Within r²SCAN, tungsten hemiboride (I4/mcm, No. 140) is found to have a cell parameter a of 5.559 Å, a cell length c of 4.761 Å, a ρ of 17.09 g/cc, a ⟨dNN⟩ of 2.382 Å, a d_min(B–first shell) of 2.381 Å and a distance from boron to the furthest atom in its first coordination sphere of 2.382 Å. Experimentally, W2B (I4/mcm) has a = 5.564, c = 4.74 Å (γ, tetragonal) and a density of 17.14 g/cm³ (γ, tetragonal).
Within r2SCAN+D3(BJ), TaNb3S8 (Imm2) is found to have a cell parameter a of 3.326 Å, a b-axis lattice constant of 23.95 Å, a cell length c of 5.770 Å, a ρ of 5.175 g/cc, a ⟨dNN⟩ of 2.463 Å and a d_min(S–first shell) of 2.445 Å.
Within HSE, Ba5Sb2OSe (P4/mmm, No. 123) is found to have a cell parameter a of 5.167 Å, a cell length c of 12.50 Å, a ρ of 5.100 g/cc and a ⟨dNN⟩ of 3.121 Å.
WVTa2N4 (P3m1, No. 156) (biaxially strained by -1.2% in the (0001) plane) was studied in r²SCAN, where its cell parameter a equals 2.828 Å, its cell length c equals 11.45 Å, its ρ equals 13.67 g/cc, its ⟨dNN⟩ equals 2.149 Å, its d_min(N–first shell) equals 2.075 Å and its distance from nitrogen to the furthest atom in its first coordination sphere equals 2.233 Å.
TiTa2Si2C5 (P3m1, No. 156) (15 GPa) was studied in r²SCAN, where its cell parameter a equals 3.162 Å, its cell length c equals 13.41 Å, its ρ equals 7.519 g/cc, its ⟨dNN⟩ equals 1.936 Å, its d_min(Ta–first shell) equals 2.009 Å and its distance from tantalum to the furthest atom in its first coordination sphere equals 2.052 Å.
NiCo2W (P4/mmm, No. 123) (uniaxial strain ε = -1.2% along [001]) was studied in r²SCAN, where its cell parameter a equals 3.641 Å, its cell length c equals 3.428 Å, its ρ equals 13.17 g/cc, its ⟨dNN⟩ equals 2.500 Å, its d_min(Ni–first shell) equals 2.500 Å and its distance from nickel to the furthest atom in its first coordination sphere equals 2.575 Å.
Within r²SCAN, Al5AgIrY (C2/m, No. 12) (uniaxial strain ε = +1% along [010]) is found to have a cell parameter a of 8.436 Å, a b-axis lattice constant of 9.782 Å, a cell length c of 8.032 Å, a ρ of 5.970 g/cc, a ⟨dNN⟩ of 2.576 Å and a d_min(Ag–first shell) of 2.539 Å.
MoLiPO (Pmma, No. 51) (biaxially strained by +1.2% in the (100) plane) was studied in r²SCAN, where its cell parameter a equals 5.820 Å, its b-axis lattice constant equals 3.143 Å, its cell length c equals 6.359 Å, its ρ equals 4.279 g/cc, its ⟨dNN⟩ equals 2.069 Å and its d_min(P–first shell) equals 2.516 Å.
Within GGA-PBEsol, Cu3NiCo (Imm2, No. 44) is found to have a cell parameter a of 2.456 Å, a b-axis lattice constant of 3.605 Å, a cell length c of 12.37 Å, a ρ of 9.350 g/cc, a ⟨dNN⟩ of 2.441 Å and a d_min(Co–first shell) of 2.418 Å.
Within GGA-PBEsol, Bi2Mn6P (P-62m, No. 189) (ferromagnetic configuration) is found to have a cell parameter a of 6.816 Å, a cell length c of 3.374 Å, a ρ of 9.524 g/cc and a ⟨dNN⟩ of 2.411 Å.
Ru2IrO6 (P-3m1) was studied in r²SCAN, where its cell parameter a equals 3.445 Å, its cell length c equals 8.261 Å, its ρ equals 9.588 g/cc and its ⟨dNN⟩ equals 2.070 Å.
Within r²SCAN, ordered W0.25Mo0.75 (Fm-3m, No. 225) (5 GPa) is found to have a cell parameter a of 6.275 Å, a ρ of 12.68 g/cc, a ⟨dNN⟩ of 2.717 Å and a W-site bond length averaged over the 8 nearest neighbours of 2.717 Å.